{"formula": "FrLiMoO₄", "sg": "No. 216", "xc": "r2SCAN+U shifted to the HSE06 gap", "refractive index at long wavelengths": 1.71, "electronic permittivity": 2.93, "refractive index at 589 nm": 1.74, "Abbe number": 35, "onset of direct absorption at 1 per μm [eV]": 5.98, "calculated onset above band gap [eV]": 0.04}